First-principles data

## CaPd2Sn (No. 166)
PET-OMat-S (machine-learned potential) results
E_f: -0.7 eV/atom

## Ca2Ga3Si (No. 8)
r²SCAN results
E_f: -0.5 eV/atom

## Al5P3Sb2 (R3m)
LDA results
E_f: -0.4 eV/atom

## LiSnAs (No. 166)
PBEsol results
E_f: -0.4 eV/atom

## BeZn3SeTe3 (Amm2)
PBEsol results
E_f: -0.4 eV/atom

## RaMg2SeS2 (Immm)
PBEsol results
E_f: -1.6 eV/atom

## PbN3Cl (No. 11)
LAK results
remark: doubtful: it includes the strain energy of another functional's geometry
E_f: -0.3 eV/atom

## Mg2B (No. 164)
SevenNet-0 (machine-learned potential) results
E_f: 0.0 eV/atom

## TaVCr4Ga2 (No. 139)
PBEsol results
remark: doubtful
E_f: 0.0 eV/atom

## molybdic oxide (No. 167)
HSE06 results
remark: doubtful: it includes the strain energy of another functional's geometry
E_f: -1.7 eV/atom
experiment: MoO3 (orthorhombic MoO3 type, Pnma): formation enthalpy -180.3 kcal/mol (298 K)

## TaRuNi4 (No. 216)
MACE-MPA-0 (machine-learned potential) results
E_f: -0.2 eV/atom

## BaSrHgP2 (Cmc21)
PBEsol+D3(BJ) results
E_f: -1.1 eV/atom

## SrGa2P2 (No. 166)
optB88-vdW results
E_f: -0.7 eV/atom

## ordered Cd0.2Zn0.8O (No. 12)
HSE06 results
E_f: -1.3 eV/atom

## RhAsTe (No. 198)
PET-MAD-S 1.6 (machine-learned potential) results
E_f: -0.5 eV/atom

## Na2PbHgCl6 (R3)
PET-MAD-S 1.6 (machine-learned potential) results
E_f: -1.5 eV/atom